Simulation summary

PBEsol+DMFT predicts that Cu2C3S3 in P-1 (at 6 GPa) has a largest lasting moment of a d shell in the paramagnet of 0.025 μB, a largest instantaneous moment of a d shell of 0.441 μB and a mass enhancement of the quasiparticles of 1.005.
PBEsol predicts that trigonal BaLuP₂O₈ in P3̄m1 (-1% biaxial strain in the (0001) plane) has a density of states within about 0.4 eV of the Fermi level of 0.748 states/eV per atom, an energy relative to the unstrained cell of 1.399 meV/atom and a mean in-plane stress, positive in tension of -1.499 GPa.
HSE06 gives rhombohedral Ni₂Se₃ in R3̄m a calculated band gap of 0.00 eV.
r²SCAN gives Ba2ZrNbO6 in P4/mmm a volume of 14.3 Å³ per atom.
PET-MAD-S 1.6+D3(BJ) (machine-learned potential) predicts that triclinic BaCaHgP₂ in P1 (P1 order with 64% unlike pairs) has a volume of 26.6 Å³ per atom.
PBEsol predicts that rhombohedral Rb₂InBiI₆ in R3 has an energy of formation of -1.06 eV per atom.
SevenNet-0 (machine-learned potential) gives rhombohedral NaIrF₆ in R3̄m a volume of 14.4 Å³ per atom.
PBEsol predicts that tetragonal Fe₅B₂Ga in I4/mcm has a density of states within about 0.4 eV of the Fermi level of 0.846 states/eV per atom, a spin polarisation near the Fermi level of -42.47 % and a largest spin moment on one atom of 2.064 μB.
LDA gives cubic ReFeCoGe in F4̄3m a density of states within about 0.2 eV of the Fermi level of 1.373 states/eV per atom, a mean Fermi velocity of 1.921 10⁵ m/s, a spin polarisation near the Fermi level of -14.49 % and a largest spin moment on one atom of 1.260 μB.
HSE06 gives monoclinic FeSbTe in P2₁/c (+1.5% uniaxial strain along [100]) a calculated smallest direct gap of 1.014 eV, a hole mass (harmonic mean over directions) of 0.439 m_e, an energy relative to the unstrained cell of 2.760 meV/atom and a uniaxial stress, positive in tension of 3.016 GPa.
HSE06 gives post-perovskite manganese sesquioxide a net moment of 1.60 μB per atom.
LDA predicts that orthorhombic ordered Nb₀.₅Ta₀.₅TiO₄ in C222 has a density of states within about 0.4 eV of the Fermi level of 0.711 states/eV per atom, a spin polarisation near the Fermi level of 35.32 % and a largest spin moment on one atom of 0.365 μB.
DD-RSH-CAM gives orthorhombic aluminum oxide in Pnma a calculated band gap of 7.75 eV. As measured, Al2O3 (hR10, R-3c) has a band gap of 8.7 eV (ceramic, >99% purity).
r²SCAN+D3(BJ) gives monoclinic ordered In₂S₂Te₀.₅Se₀.₅ in Cm a volume of 24.6 Å³ per atom.
M08-SO gives molybdenum(VI) oxide-II (+3% uniaxial strain along [100], other dimensions held) a calculated band gap of 6.94 eV. Experiment gives unstrained MoO3 (Pnma) a band gap of 2.9 eV.
HSE06 gives monoclinic La₄PdO₇ in C2/m (+1% uniaxial strain along [001], other dimensions held) a calculated band gap of 2.20 eV.
SCAN0 gives monoclinic C₈H₈N₂Se₂ in C2/c (at 3 GPa) a calculated band gap of 2.20 eV.
PET-OMat-S (machine-learned potential) predicts that tetragonal CaZn₂Sn₂ in I4/mmm (remark: without LO-TO splitting) has a top optical phonon of 176 cm⁻¹.
r²SCAN+D3(BJ) predicts that BiSF in Pnma has a shear modulus (Hill average) of 36.72 GPa, a Young's modulus (Hill average) of 88.55 GPa, a Poisson's ratio (Hill average) of 0.206, a longitudinal speed of sound in a polycrystal of 3.583 km/s and a transverse speed of sound in a polycrystal of 2.180 km/s.
HSE06 gives cubic Ba₆TiO₈ in Fm3̄m a longitudinal speed of sound in a polycrystal of 5.049 km/s, a transverse speed of sound in a polycrystal of 2.801 km/s and an elastic Debye temperature of 342.4 K.
r²SCAN predicts that tetragonal Cd₄Sb₂S in I4/mmm has a lattice constant a of 5.264 Å, a lattice constant c of 14.04 Å, a density of 6.190 g/cm³ and a mean distance to the nearest neighbour of 2.624 Å.
HSE06 predicts that A15 Cr₃Rh (-0.5% biaxial strain in the (001) plane) has a calculated band gap of 0.00 eV. Experiment gives unstrained Cr3Rh (A15, Pm-3n) a band gap of 0 eV (a metal, no gap).
PBEsol gives orthorhombic ordered Zn₀.₅Cd₀.₅S₀.₂₅Se₀.₂₅Te₀.₅ in Amm2 (-2.4% biaxial strain in the (001) plane) a hole mass (harmonic mean over directions) of 0.136 m_e, an energy relative to the unstrained cell of 6.157 meV/atom and a mean in-plane stress, positive in tension of -1.465 GPa.
GLLB-SC gives orthorhombic B₄BiAsSb₂ in Amm2 a calculated band gap of 0.65 eV.
RPA@r²SCAN gives tetragonal Zr₂PdCu in P4/mmm an energy of formation of -0.37 eV per atom.
HSE06 gives tetragonal PtIn₃ in I4/mmm a density of states within about 0.2 eV of the Fermi level of 0.357 states/eV per atom and a mean Fermi velocity of 11.33 10⁵ m/s.
r²SCAN gives cubic sodium hexafluoroscandate in Fm3̄m an onset of strong absorption (10 per μm) of 8.023 eV, a reflectance at 589 nm of 2.649 %, a refractive index at 589 nm of 1.389, an extinction coefficient at 589 nm of 0.000, a refractive index at 193 nm of 1.555 and an extinction coefficient at 193 nm of 0.000. As measured, Na3ScF6 (β, P21/c) has a refractive index of 1.368 (at 589 nm, in the basal plane).
PBEsol gives trigonal Pd₂Zn₃ in P3̄m1 (+2% biaxial strain in the (0001) plane) a density of states within about 0.2 eV of the Fermi level of 0.369 states/eV per atom, an energy relative to the unstrained cell of 6.917 meV/atom and a mean in-plane stress, positive in tension of 3.969 GPa.
PBEsol+DMFT gives orthorhombic MnFeGe in Pmmn (at 2 GPa) a largest lasting moment of a d shell in the paramagnet of 2.953 μB and a largest instantaneous moment of a d shell of 3.247 μB.
LDA (VWN) gives trigonal Ti₄W₅ in P3̄m1 a density of states within about 0.2 eV of the Fermi level of 1.276 states/eV per atom.
LDA gives tetragonal CsRb₂MnO₄ in I4̄2m (at 1 GPa) a largest spin moment on one atom of 1.528 μB.
r²SCAN+SOC predicts that trigonal Hf₆CN₂ in P3̄1m (-1.5% biaxial strain in the (10-10) plane) has a density of states within about 0.2 eV of the Fermi level of 0.779 states/eV per atom, an energy relative to the unstrained cell of 9.241 meV/atom and a mean in-plane stress, positive in tension of -6.450 GPa.